We ran r²SCAN on K<sub>3</sub>SrP<sub>2</sub>O<sub>8</sub> (space group No. 12) and found that its electron density of states mass is 14 m_e, its effective density of conduction states at 300 K is 1.3e+21 per cm³, its distance to the next conduction band of its spin is 4.63 eV, its hole mass is 15 m_e, its hole density of states mass is 15 m_e and its effective density of valence states at 300 K is 1.5e+21 per cm³.
We ran r2SCAN + SOC on Ba2Ti7O16 (space group R-3) and found that its valence spin splitting is 0.00 meV, its valence spin splitting coefficient α is 0.00 eV Å, its conduction spin splitting is 0.00 meV and its conduction spin splitting coefficient α is 0.00 eV Å.
We ran r²SCAN on ZrCoBN (space group P4/nmm) and found that its states at the Fermi level is 0.57 per eV per atom.
We ran r²SCAN on GaIrRhY<sub>2</sub> (space group No. 44) and found that its states at the Fermi level per eV per atom of its element (Y 4d) is 0.49, its states at the Fermi level per eV per atom of its element (Rh 4d) is 0.35, its states at the Fermi level per eV per atom of its element (Ir 5d) is 0.34, its states at the Fermi level per eV per atom of its element (Ga 4s) is 0.045 and its states at the Fermi level per eV per atom of its element (Ga 4p) is 0.51.